Computed values

| compound | system | functional | remark | ω_max(Γ) [1/cm] |
|---|---|---|---|---|
| L12 InAg₃ | +3.6% shear strain between [110] and [001] | r2SCAN meta-GGA | without LO-TO splitting | 151 |